Computed values

monoclinic Ta₂FeBa₃O₉ (No. 12)
functional: r²SCAN+U shifted to the HSE06 gap
calculated E_onset − Eg: 0.47 eV
absorption threshold for vertical transitions at α = 10 μm⁻¹: 5.04 eV
absorption coefficient at 589 nm from direct transitions: 0.00 per μm
theoretical maximum power conversion efficiency of a 0.5 μm thick solar cell from direct absorption: 5.2 %

RbAgPbCl6 (P312)
functional: r²SCAN+rVV10
E_form: -1.18 eV per atom

trigonal Bi₂Zn₂Sr (No. 164)
functional: r²SCAN+rVV10
reflectance at 450 nm: 52 %
reflectance at 550 nm: 46 %
reflectance at 633 nm: 44 %
reflectance at 650 nm: 44 %

MnRh3H4 (Pm-3m)
functional: DFT (r2SCAN)
absorptive part of the interband relative permittivity at 3 eV: 15
absorptive part of the interband relative permittivity at 5 eV: 4.5